DFT results

TASK gives near-interface In vacancy in Al<sub>2</sub>O<sub>3</sub>/In<sub>0.5</sub>Ga<sub>0.5</sub>As(110) (d = 7.0 Å from interface 2 into In<sub>0.5</sub>Ga<sub>0.5</sub>As, bottom (110) face of In<sub>0.5</sub>Ga<sub>0.5</sub>As facing Al<sub>2</sub>O<sub>3</sub>, 4-fold As coordination) (remark: one site in one model; the same calculation in HSE06 missed its lab check) a thermodynamic charge-state transition energy (-2/-3) from the valence band top of In<sub>0.5</sub>Ga<sub>0.5</sub>As of 0.51 eV.